Simulation summary

Q: What does r²SCAN give for cubic GaCoNb6 in Pm-3?
A: The gallium 4p occupation number per atom is 2.3 and the band center ε_4p − EF of occupied Ga states is -2.86 eV.